compound & symmetry & case & theory & result \\
\hline
MgVPCl & P4/mmm & -2.25% biaxial strain in the (001) plane, other dimensions held & PBE & largest spin moment on one atom 2.351 μB; energy relative to the unstrained cell 9.757 meV/atom; mean in-plane stress, positive in tension -4.318 GPa \\
InAlO$_3$ & C2/m & - & PBEsol & volume 10.9 Å³ per atom \\